Computed values

Na2MnS2 (Ibam) | PBE | computed electronic band gap 1.89 eV
Sc2Co17 (R-3m, no. 166) | PBE | V/N 12.2 Å³ per atom
CsAg3S2 (P-3m1) | r²SCAN+rVV10 | ρ 4.98 g/cm^3 | E_hull (compound itself excluded from the hull) 21 meV per atom | E_coh per atom 3.23 eV atom⁻¹
Na3AlP2 (Ibam) | PBE | computed lowest direct bandgap 1.52 eV
Hg2PdI6 (P-1, no. 2) | vdW-DF3-opt2 | ρ 6.40 g/cm^3
Na3Pt2AuPb3 (P-62m), no spin | r2SCAN | shear modulus 10 GPa | Young's modulus of elasticity 29 GPa
LiMn2ScSe4 (P21/c) | r²SCAN+rVV10 | formation energy from the elements -1.35 eV atom⁻¹
Cu2O(SeO4) (C2/m, no. 12) | r²SCAN+rVV10 | total magnetic moment per atom 0.00 μB per atom
FeCoRhSi (F-43m) | r2SCAN | max. atomic moment 3.23 Bohr magnetons | net magnetization 1.34 T | spin polarization ratio at the Fermi energy (absolute value) 53 % | energetic preference for ferromagnetism over the lowest-lying alternative ordering 145 meV per magnetic atom
Sr3Tm2O6 (R3, no. 146) | r2SCAN | ρ 6.49 g/cm^3 | E_hull (compound itself excluded from the hull) 85 meV per atom
Na3NiO3 (P-3m1) | r2SCAN | formation energy from the elements -1.31 eV atom⁻¹
Na3SbS3 (R3m, no. 160) | r2SCAN | computed lowest direct bandgap 3.33 eV
CsRbCl (R3m) | r²SCAN+rVV10 | ρ 2.46 g/cm^3 | E_coh per atom 2.45 eV atom⁻¹ | DOS at the Fermi level 0.33 per eV per atom
BaCa2P2 (P-3m1, no. 164) | derived from diffusion Monte Carlo on cohesion (with LDA's fixed nodes, against r²SCAN+rVV10) | decrease in E_coh on going to DMC 0.30 eV atom⁻¹
LuNbO4 (P2/c, no. 13) | GW (G0W0 from r²SCAN) | computed electronic band gap 5.41 eV
Cs3NiO4 (I-42m, no. 121) | r2SCAN | ρ 4.50 g/cm^3 | E_coh per atom 3.37 eV atom⁻¹